| Crystal | Space group | Case | Functional | Remark | Result |
|---|---|---|---|---|---|
| HgZn3S2Te2 | P3m1 | - | SevenNet-l3i5 (machine-learned potential) | - | Hill shear modulus 13.68 GPa; modulus of elasticity (Hill average) 37.33 GPa; elastic stiffness constant C11 59.68 GPa; elastic stiffness constant C12 36.80 GPa; elastic stiffness constant C13 34.14 GPa; elastic stiffness constant C33 89.08 GPa |
| Ga2Te5 | I4/m | +2.4% biaxial strain in the (001) plane | WC | - | atomic volume 31.8 Å^3/atom |
| SrThCl6 | R-3 | +0.75% shear strain between [11-20] and [0001] | r2SCAN+D4 | without LO-TO splitting | highest phonon wavenumber at q = 0 (without LO–TO splitting) 304 cm^-1 |
| KPtO6I | P312 | biaxial ε_∥ = -0.75%, (11-20) plane | SCAN+rVV10 | - | energy difference ΔE with respect to the unstrained lattice 0.726 meV/atom; average in-plane stress (tensile positive) -0.816 GPa |
| HfTiNbC3 | I4mm | - | r2SCAN | - | DOS within ~0.2 eV of E_F 0.241 states/eV per atom; orientationally averaged unscreened plasma frequency 5.148 eV; Drude plasma frequency for light polarized in the basal plane 5.004 eV; bare c-axis plasma frequency ω_p,c 5.424 eV; ρ × λ (directional average) 13.12 10⁻¹⁶ Ω m²; ρλ figure of merit for basal-plane transport 13.68 10⁻¹⁶ Ω m² |
| AuPbAs | P3m1 | - | HSE06 | - | DOS within ~0.2 eV of E_F 0.158 states/eV per atom |
| PdIn | Pm-3m | +2.25% uniaxial strain parallel to [111] | r2SCAN | - | atomic volume 17.6 Å^3/atom |
| Bi4Se2S | R-3m | - | rVV10 | - | bulk modulus B_0 39 GPa |
| CaPtGa2Sn | Fmm2 | - | mBEEF | - | DOS within ~0.4 eV of E_F 0.357 states/eV per atom |
| La2GaAl2Ge | P-6m2 | - | rev-vdW-DF2 | without LO-TO splitting | highest phonon wavenumber at q = 0 (without LO–TO splitting) 336 cm^-1 |
| AgSbF4 | P4/mmm | - | r2SCAN | - | hole effective mass (harmonic mean over directions) 1.655 m0 |
| IrAlO4 | I4_1md | - | r2SCAN | - | cell length a 6.255 Å; c-axis lattice parameter 5.965 Å; calculated density 8.058 g/cm3; average distance from each atom to its closest neighbor 1.885 Å |
| LiRuAs2O6 | R3 | - | HSE06 | not the ground state; doubtful | calculated energy gap 1.97 eV |
| In3Ga4Sb7 | R3m | - | HSE06 | - | calculated smallest direct gap 0.178 eV |
| KTaN2 | I-42d | - | LAK | - | formation enthalpy -1.21 eV atom⁻¹ |
| Pt7Sn | Fm-3m | - | HSE06 | - | DOS within ~0.2 eV of E_F 0.878 states/eV per atom |
| PbSi3CGe3 | Amm2 | +2.25% biaxial strain in the (010) plane, other dimensions held | HSE06 | - | DOS within ~0.2 eV of E_F 0.212 states/eV per atom; energy difference ΔE with respect to the unstrained lattice 9.100 meV/atom; average in-plane stress (tensile positive) 3.198 GPa |
| BaAg3Pb | I4mm | - | PET-OMAD-S (machine-learned potential) | without LO-TO splitting | highest phonon wavenumber at q = 0 (without LO–TO splitting) 146 cm^-1 |
| indium metal | Cmcm | - | PET-OMAD-S (machine-learned potential) | doubtful: it relaxed to a cell whose proportions differ from the given one's by over 8% | energy per atom referenced to the I4/mmm structure 10.66 meV/atom |
| Cu4SnSb10 | R3m | - | PBEsol | - | atomic volume 31.2 Å^3/atom |
| Ta2VSiC4 | P3m1 | - | HSE06 | - | bulk modulus B_0 221 GPa |
| CaPdGa2Pb | I4mm | - | LDA | - | formation enthalpy -0.53 eV atom⁻¹ |
| Ga7P2As4Sb | R3m | - | PBEsol | - | elastic stiffness constant C44 37.34 GPa; Hill-averaged Poisson ratio 0.252; calculated Vickers hardness (empirical relation) 6.189 GPa; polycrystalline longitudinal elastic wave velocity v_l 4.934 km/s; polycrystalline shear wave velocity 2.842 km/s; Debye temperature (elastic) 331.8 K |
| SrGa4Se7 | C2/c | - | r2SCAN+D4 | doubtful | hole effective mass (harmonic mean over directions) 1.148 m0 |